Computed values

* La₂Al₂O [Fd-3m, No. 227]: DFT (r2SCAN) net magnetization 0.0 μ_B/atom
* Y₄As₂Se₃ [C2/m, No. 12]: DFT (r2SCAN) net magnetization 0.0 μ_B/atom
* ThB₂O₅ [P2₁/c, No. 14]: PBE0 net magnetization 0.0 μ_B/atom
* Ta₂Ru₃Cd₄ [I4/mmm, No. 139]: DFT (r2SCAN) net magnetization 0.0 μ_B/atom
* K₃La₂V₃O₁₂ [C2/c, No. 15]: DFT (r2SCAN) net magnetization 0.0 μ_B/atom
* Sr₂LaAlO₅ [C2, No. 5]: hybrid DFT (HSE06) net magnetization 0.0 μ_B/atom
* K5As4 [C2]: r²SCAN+rVV10 net magnetization 0.0 μ_B/atom
* NaBiO₃ [R-3c, No. 167]: DFT (r2SCAN) net magnetization 0.0 μ_B/atom
* TiZnGa2 [Pmma]: DFT (r2SCAN) net magnetization 0.0 μ_B/atom
* CaMn₂O₄ marokite: r²SCAN+U net magnetization 0.0 μ_B/atom
* Sr₂Ca₂NiFeMo₂O₁₂ [P2₁/c, No. 14]: DFT (r2SCAN) net magnetization 0.1 μ_B/atom
* BiRhTi₄Sn₁₄O₄₀ [P-1, No. 2]: r²SCANh net magnetization 0.0 μ_B/atom